- bare, unpassivated (-111) surface of the monoclinic polymorph of ZrO2, Cl atom (bonded to Cl, and to Zr of the surface) of intact adsorbed Cl2, coverage = 0.75/nm2: r2SCAN on r2SCAN+rVV10 geometries (remark: at best metastable, as a reacted form is lower) initial-state Bader charge of Cl (no core hole) -0.04 e